{"formula": "ordered HgS0.5Se0.5", "sg": "#186", "xc": "DFT (LDA)", "cell volume per atom [Å3/atom]": 26.9}
{"formula": "ordered Ge0.1Si0.9", "sg": "#160", "case": "neutral missing silicon atom (VSi) (site 8 of 9), 30-atom cell, Ge-rich", "xc": "WC", "remark": "doubtful: it includes the strain energy of another functional's geometry", "E_form [eV]": 2.54}
{"formula": "Al5 Zn3", "sg": "#10", "case": "tin atom occupying a zinc lattice site (SnZn) (next to 8 Al and 4 Zn), 1 in 12", "xc": "DFT-PBEsol", "remark": "doubtful: the k-mesh, or the interpolation on it, may be too coarse", "electronic DOS in a window of about ±0.4 eV centered on the Fermi energy [states/eV per atom]": 0.344}
{"formula": "B1 N1", "sg": "#187", "case": "oxygen atom occupying a nitrogen lattice site (ON) (site 1 of 2), 1 in 18", "xc": "rev-vdW-DF2", "remark": "doubtful: the moment doesn't fit the electron count, so bands are partly filled on this k-mesh", "total spin moment per cell [μB]": 0.874, "highest spin moment of any atom [μB]": 0.068}
{"formula": "Cd2 Hg1 Se1 Te2", "sg": "#44", "case": "(010) facet, 4.6 Å film", "xc": "DFT (r2SCAN)", "valence band maximum below the vacuum level [eV]": 5.55}
{"formula": "Pb1 Se2 Zn1", "sg": "#160", "xc": "PBE+D3(BJ)", "calculated band gap [eV]": 0.62}
{"formula": "ordered RbK0.5Na0.5S3", "sg": "#8", "xc": "optB88-vdW", "calculated band gap [eV]": 1.18}
{"formula": "Zn2SSe", "sg": "R3m", "case": "(11-20) surface, 7.8 Å film", "xc": "Stillinger-Weber (force field)", "E_surf [J m⁻²]": 1.04}
{"formula": "Ni1 Si2", "sg": "#225", "case": "arsenic atom occupying a silicon lattice site (AsSi), 1 in 16", "xc": "DFT-PBE", "unit-cell parameter a [Å]": 5.478, "mean dopant–neighbour distance over the 4 closest atoms [Å]": 2.427, "ΔV/V (per-atom volumes) [%]": 1.876}
{"formula": "ordered Cd0.5Zn0.5In2O4", "sg": "#216", "case": "neutral cadmium self-interstitial (Cd_{i}), 28-atom cell", "xc": "DFT-PBEsol", "calculated widest DOS gap near the Fermi level EF [eV]": 0.521, "calculated HOMO-LUMO gap [eV]": 0.000}
{"formula": "cubic K2SiF6", "sg": "Fm-3m", "case": "(110) surface, 11.4 Å film", "xc": "DFT-PBEsol", "electron affinity χ [eV]": 1.35}
{"formula": "ordered Sn0.5Si0.5O2", "sg": "#65", "case": "(010) facet, 15.9 Å film", "xc": "DFT-PBE", "remark": "doubtful: it includes the strain energy of another functional's geometry", "E_surf [J m⁻²]": 1.08}
{"formula": "B2 TiZn", "sg": "Pm-3m", "case": "Mo substituting for Ti, 1 in 16", "xc": "PET-OMat-S (machine-learned potential)", "substitution energy [eV]": 1.02}
{"formula": "As1 In1", "case": "slab model of the (10-10) surface, about 8 Å thick", "xc": "DFT (LDA)", "calculated smallest direct gap [eV]": 0.705}
{"formula": "fluorite-type AuGa2", "case": "(111) facet, 14.1 Å film", "xc": "DFT-PBE", "work function φ [eV]": 4.28}
{"formula": "Cd1 Sb2 Sn1", "sg": "#160", "case": "(11-20) facet, 4.7 Å film", "xc": "DFT-PBE", "valence band maximum below the vacuum level [eV]": 4.92}
{"formula": "1T-IrTe2", "case": "neutral missing iridium atom (VIr), 27-atom cell, Ir-rich", "xc": "DFT (LDA)", "remark": "doubtful: it includes the strain energy of another functional's geometry", "E_form [eV]": 1.05}
{"formula": "S2 Se2 Sn3 Te2", "case": "nanosheet", "xc": "PBE+D3", "remark": "doubtful: it includes the strain energy of another functional's geometry", "enthalpy of mixing from the two-dimensional end members Sn3S2Se4 and Sn3S2Te4 of the same structure type [meV atom⁻¹]": -11.02}
{"formula": "C1 Ge3", "sg": "#8", "case": "arsenic atom occupying a germanium lattice site (AsGe) (site 1 of 12), 1 in 36", "xc": "DFT (r2SCAN)", "substitution energy [eV]": 1.02}
{"formula": "Ga7AlSb3As5", "sg": "Pm", "xc": "DFT-PBEsol", "mass per unit volume [g/cm3]": 5.246, "mean nearest-neighbour distance [Å]": 2.485, "unit-cell parameter a [Å]": 7.149, "b lattice parameter [Å]": 4.128, "unit cell dimension c [Å]": 13.67, "∠(a, c) of the conventional cell [degrees]": 100.1}
{"formula": "B2 N1 P1", "sg": "#8", "xc": "DFT (LDA)", "average distance between N and its 4 nearest neighbours [Å]": 1.662, "average distance between P and its 4 nearest neighbours [Å]": 1.878}
{"formula": "K2ZrO3", "sg": "#62", "case": "Rb substituting for K, 1 in 8", "xc": "SCAN", "calculated widest DOS gap near the Fermi level EF [eV]": 4.265, "calculated HOMO-LUMO gap [eV]": 4.265}
{"formula": "Bi1 Br1 O4 Sc2", "case": "slab model of the (101) surface, about 7 Å thick (on the ordered crystal's own axes)", "xc": "HSEsol", "valence band maximum below the vacuum level [eV]": 6.09}
{"formula": "ordered Sc0.6In0.4N", "sg": "#12", "xc": "DFT-PBEsol", "remark": "without LO-TO splitting", "highest phonon wavenumber at q = 0 (without LO–TO splitting) [cm-1]": 577}
{"formula": "Al2 C1 S1", "sg": "#166", "case": "(11-20) facet, 4.8 Å film", "xc": "DFT-PBE", "work function φ [eV]": 4.05}
{"formula": "ordered In0.8Ga0.2P0.2As0.8", "sg": "#44", "xc": "DFT-PBE", "remark": "doubtful: it includes the strain energy of another functional's geometry", "formation enthalpy [eV atom⁻¹]": -0.24}
{"formula": "As1 Ga1 In1 N1", "sg": "#160", "case": "neutral gallium self-interstitial (Ga_{i}), under -1% of biaxial strain in the (0001) plane (on the ordered crystal's own axes), 28-atom cell", "xc": "DFT-PBEsol", "electronic DOS in a window of about ±0.4 eV centered on the Fermi energy [states/eV per atom]": 0.117}
{"formula": "N1 P1 Ti2", "sg": "#166", "case": "(11-20) facet, 7.9 Å film", "xc": "DFT-PBE", "E_surf [J m⁻²]": 1.66}
{"formula": "orthorhombic ZnGeN2", "case": "(100) facet, 10.9 Å film", "xc": "PET-MAD-S 1.6+D3(BJ) (machine-learned potential)", "E_surf [J m⁻²]": 2.07}
{"formula": "InGaAlP3", "sg": "P3m1", "case": "neutral Al vacancy (site 2 of 2), 36-atom cell", "xc": "DFT-PBEsol", "average outward displacement of the defect's nearest neighbors [Å]": -0.078, "max. displacement of host atoms [Å]": 0.222}
{"formula": "As1 Ga6 P2 Sb3", "sg": "#157", "case": "(10-10) facet, 12.5 Å film", "xc": "DFT-PBE", "electron affinity χ [eV]": 4.06}
{"formula": "ordered Mg0.5Cd0.5Cl2", "sg": "#13", "xc": "PBE+D3(BJ)", "remark": "doubtful", "orientationally averaged effective hole mass (harmonic average) [m₀]": 3.007}